Simulation summary

Task: estimate the PBEsol result for TaAu2Ga in Cmmm, #65.
Answer: V/N 16.8 Å^3/atom

Q: What does PBEsol give for Be4Te3O in P-43m, #215?
A: The V/N is 17.3 Å^3/atom.